antiferrodistortive strontium titanium oxide, Mg_Ti–F_O, charge 0, spin 1/2, on the O site with 4 Sr and 2 Ti at a mean 2.49 Å, about C1 symmetry, nucleus: Sr with 11 O at 2.61 to 2.92 Å and 1 F at 2.97 Å, 2.72 Å from the atom with the most spin by DD-PBE0 on HSE06 geometries (remark: this charge is never the stable one; some of the distortion may be the host's own; the isotropic part lacks core polarization) -> a_iso(⁸⁷Sr) 3.52 MHz, b(⁸⁷Sr) (hyperfine convention A∥ = a + 2b) -0.36 MHz
baddeleyite (zirconium oxide), Sr_Zr–Cl_O, charge -2, spin 1/2, on the O site with 3 Zr at a mean 2.09 Å, about C1 symmetry, nucleus: Sr with 6 O at 2.28 to 2.52 Å and 1 Cl at 2.74 Å, part of the defect, 3.64 Å from the atom with the most spin by PBEsol on HSE06 geometries (remark: the isotropic part lacks core polarization) -> a_iso(⁸⁷Sr) 0.29 MHz, b(⁸⁷Sr) (hyperfine convention A∥ = a + 2b) -0.12 MHz